We ran vdW-DF2 on HI on clean RuAl(110) (coverage 1.00 per nm², intact) (remark: the same calculation in r2SCAN+rVV10 missed its lab check; at best metastable, as a reacted form is lower in r2SCAN+rVV10) and found that its energy of adsorption, negative when adsorption is favorable is -0.46 eV.
When a Ga atom (bonded to 4 O; 3.14 Å from the defect) at an O vacancy (charge 0; the missing O was bonded to 3 Ga; nearest metals Ga at 1.6 Å, Ga at 1.6 Å, Ga at 3.0 Å, Ga at 3.1 Å and Ga at 3.8 Å) in amorphous Ga2O3 is calculated with LAK on r2SCAN geometries (remark: such values missed their lab check; a learned potential made the glass; the sign means little, as η is near 1), the NQCC C_Q for Ga-71 is -28.6 MHz.
We ran LAK on r2SCAN geometries on an In atom (bonded to 5 O; 2.44 Å from the defect) at an O vacancy holding two H (charge +2; as one H on metal and a hydroxyl; the missing O was bonded to 2 In and 1 Ga; nearest metals Ga at 1.8 Å, In at 2.3 Å, In at 2.4 Å, Ga at 3.2 Å and In at 3.4 Å) in low-density a-InGaZnO₄ model with ρ = 5.24 g·cm⁻³ (remark: such values missed their lab check, which had only other elements; a learned potential made the glass) and found that its ¹¹⁵In quadrupolar coupling constant C_Q is 244 MHz.
When gaseous RuO3 (name: ruthenium trioxide) is calculated with B2GP-PLYP-D3(BJ)//ωB97X-D3(BJ) (remark: not checked against measurements; spin-contaminated), the vertical EA is 2.01 eV and the electron affinity (adiabatic) is 2.44 eV.
We ran r2SCAN+rVV10 on rescaled PBEsol geometries on the type-B ledge (close-packed, with a triangular microfacet as its riser) on the (111)-oriented surface of Al (space group Fm3̄m, no. 225) (unreconstructed, one layer high, from the vicinal (221) surface with terraces 8.2 Å wide) (remark: this method missed its lab check) and found that its step formation energy E_step per unit cell along the step is 274 meV and its step energy per unit length is 97.3 meV/Å.
We ran r2SCAN with HSE06 band edges on chromium replacing aluminum in α-AlF₃ (in the growth that favours it most, with chemical potentials relative to the elements of 0 eV for Cr and -3.01 eV for Al) (remark: an unsure finite-size correction; not checked against measurements) and found that its formation energy at the VBM for charge state +2 is -3.04 eV.
When the reaction C4H9S* + H2O → BuSH + OH* at a full inhibitor layer of butanethiol (bound by BuSH → C4H9S* + ½ H2; 5.7 per nm²) on pristine Ru(0001) (1.57 nm² cell) is calculated with r2SCAN+rVV10 (remark: this method missed its lab check on layers' densities and losses), the reaction energy before product desorption, relative to the separated reactants is 0.85 eV, the ΔE, separated reactants → separated products is 2.15 eV, the overall energy change from isolated reactants to isolated products (with annealing of the surface) is 1.51 eV and the desorption energy E_des of the gas-phase product is 1.30 eV.
We ran LAK ΔSCF on r2SCAN geometries on a Ga atom (neighbours O at 1.87, 1.89, 1.91, 1.93 and 2.00 Å; nearest metal Ga at 2.84 Å; 2.24 Å from the defect) at an O vacancy (charge +2; the missing O was bonded to 1 In and 2 Ga; nearest metals In at 2.2 Å, Ga at 2.2 Å, Ga at 2.3 Å, In at 3.4 Å and Zn at 3.4 Å) in a-InGaZnO (In:Ga:Zn = 2:3:1) (remark: not checked against measurements; a learned potential made the glass; without the cell's charged background, about 0.2 eV higher per unit of positive charge) and found that its Ga 2p XPS binding energy shift vs. the mean over Ga atoms in the defect-free film is 0.49 eV.
We ran r2SCAN on the oxygen–hydrogen complex (Oᵢ–Hᵢ) in alpha-Al₂O₃ (space group R3̄c, no. 167) (charge +1, atom: O with 1 H at 1.05 Å, 4 Al at 1.91 to 2.29 Å and 1 O at 2.39 Å, 1.1 Å from the defect) and found that its ground-state q_Bader(O) is -1.59 e and its change in O Bader charge relative to the perfect crystal is 0.08 e.
When a Cl atom (bonded to Cl, and to N of the surface) of intact adsorbed Cl2 on a-Si₃N₄ with 4.3 NH₂ sites and 4.3 NH sites per nm² of surface (coverage 0.86 per nm²) is calculated with r2SCAN on r2SCAN+rVV10 geometries (remark: one small patch, and a learned potential made the glass; the surface is metastable, as it has a lower form), the Bader atomic charge q(Cl) in the electronic ground state is -0.02 e.
When orthorhombic Pca2_1 Hf₀.₅Zr₀.₅O₂:Al (6.25% of cation sites) with compensating vacancies on 1.56% and additional uncompensated vacancies on 3.12% of the O sites (stress-free, one quasi-random Hf15Zr15Al2O61 cell, single domain, axis 1 the long one and 3 along the polarization as counted from fluorite) is calculated with LDA (remark: not checked against measurements), the piezoelectric tensor component e33 is -1.36 C/m², the piezoelectric tensor component e31 is -0.92 C/m², the piezoelectric tensor component e32 is -1.02 C/m², the piezoelectric tensor component e15 is -0.06 C/m² and the piezoelectric tensor component e24 is 0.94 C/m².
We ran r2SCAN on NiAl (space group Pm3̄m, no. 221) (in shear on (123) along [-1-11], other stresses relaxed) and found that its elastic strain energy per atom at a shear strain of 21% is 57.1 meV atom⁻¹, its elastic strain energy per atom at a shear strain of 24.5% is 73.6 meV atom⁻¹, its elastic strain energy per atom at a shear strain of 28% is 91.3 meV atom⁻¹, its elastic strain energy per atom at a shear strain of 29.8% is 100.7 meV atom⁻¹, its elastic strain energy per atom at a shear strain of 31.5% is 110.5 meV atom⁻¹ and its elastic strain energy per atom at a shear strain of 35% is 130.7 meV atom⁻¹.
When the surface step MoF₅* + SiCl₃* → MoF₄* + SiCl₃F* on the silicon-terminated (112) face of tetragonal MoSi₂ is calculated with harmonic transition-state theory on optB88-vdW//rev-vdW-DF2 (remark: the same calculation in rev-vdW-DF2 missed its lab check on barriers; a lower path, on which other bonds change too, may exist; further bonds break past the saddle), the log10 k_fwd (s⁻¹ per site, unit coverages) at 200 °C is 2.2, the log10 k_fwd (s⁻¹ per site, unit coverages) at 300 °C is 4.0, the log10 k_fwd (s⁻¹ per site, unit coverages) at 400 °C is 5.3 and the log10 of the reverse reaction rate per site in s⁻¹ at unit coverages and 300 °C is 5.8.
When a Si dangling bond (backed by two O and one Si) with added F near the interface of SiO2 on Si(110) (1.4 Å into the amorphous SiO2 from interface 1) is calculated with r2SCAN (remark: one site in one model; shallow levels aren't counted; a lower structure may be missing), the thermodynamically stable charge state across the entire band gap of Si is 0.00 e.
We ran r2SCAN on magnesium replacing copper in CuAl₂ (space group I4/mcm, no. 140) (remark: not checked against measurements) and found that its dissolution energy of Mg with elemental bulk Mg and Cu as reference states is 1.76 eV.
We ran r2SCAN+rVV10 on r2SCAN geometries on a single interstitial Ru atom in a-GeSe₂ (charge +2, Fermi level at mid-gap, mean over cells' lowest sites) (remark: not checked against measurements; a learned potential made the glass; the guest binds to a flaw of the glass in some cells) and found that its incorporation energy with respect to bulk Ru is 0.90 eV and its solution energy relative to a free ruthenium atom is -5.77 eV.